DFT results

1. initially clean asymmetric-dimer Si(100)-p(2×2) with F added to a coverage of 3.4 × 10¹⁴ atoms/cm², recoil ejection of SiF from the surface, COM kick to SiF along the outward normal, E<sub>recoil</sub> = 8.549 eV, 3 Si-Si bonds to slab, group's Si at depth 1.52 Å from topmost atom, A<sub>cell</sub> = 1.18 nm², T = 0 K, one run: r2SCAN molecular dynamics net potential-energy increase ΔE<sub>p</sub> after 108.12 fs 6.75 eV, net potential-energy increase ΔE<sub>p</sub> after 137.54 fs 6.85 eV, net potential-energy increase ΔE<sub>p</sub> after 176.77 fs 7.00 eV